First-principles data

* GeSbF5 (P1, no. 1): r2SCAN+rVV10 (remark: doubtful: it includes the strain energy of another functional's geometry) formation energy from the elements -2.37 eV/atom
* MoNb2Ge2Si4 (C2, no. 5), under an applied pressure of 6 GPa: N12 reflectance at 589 nm 53.72 %, real refractive index (589 nm) 5.091, imaginary part of the refractive index at 589 nm 2.626, real refractive index (193 nm) 1.986, imaginary part of the refractive index at 193 nm 3.608
* FeRb2F5 (P4/mmm, no. 123), uniaxially strained by +3% along [001]: DFT (LDA) largest local spin magnetic moment μ_spin 4.028 Bohr magnetons [expt.: unstrained FeRb2F5 (Pnma): ordered moment 3.5 μB (for Fe, 0 K, neutron diffraction)]
* Pt5Ru (C2/m, no. 12), under an applied pressure of 16 GPa: DFT (LDA) electronic DOS in a window of about ±0.2 eV centered on the Fermi energy 1.381 states/eV per atom
* PdCrTe4 (P2/m): rev-vdW-DF2 formation energy from the elements -0.22 eV/atom
* GaAu3Mn (P2_1/m, no. 11), spin-paired calculation: DFT-PBEsol lattice constant a 4.776 Å, cell parameter along the b axis 4.470 Å, c-axis length 7.514 Å, ρ 15.47 g/cm³, nearest-neighbor distance averaged over all atoms 2.662 Å
* NbLiSe3 (R-3, no. 148): DFT-PBEsol Hill shear modulus 20.10 GPa, E_Hill 49.90 GPa, stiffness matrix element C11 65.44 GPa, stiffness matrix element C12 15.02 GPa, stiffness matrix element C13 19.83 GPa
* PdPt6Fe5 (Cmmm, no. 65), spin-polarized, FM: DFT-PBEsol net magnetic moment μ 1.41 μB per atom
* ordered In0.6Al0.4As0.8Sb0.2 (R3m, no. 160): DFT-r2SCAN ρ 4.945 g/cm³, nearest-neighbor distance averaged over all atoms 2.581 Å, lattice constant a 4.269 Å, c-axis length 52.33 Å, mean bond length between the As site and its 4 nearest neighbours 2.608 Å
* Ag3ScGa2Se6 (I-4): DFT-r2SCAN electron effective mass 0.24 m_e
* C5H4Cl2OS2 (C2/c, no. 15): r2SCAN+D3(BJ)-ATM electron effective mass 1.77 m_e
* Sn2AuPt9 (P4/mmm, no. 123): BLYP (remark: doubtful: it includes the strain energy of another functional's geometry) formation energy from the elements -0.02 eV/atom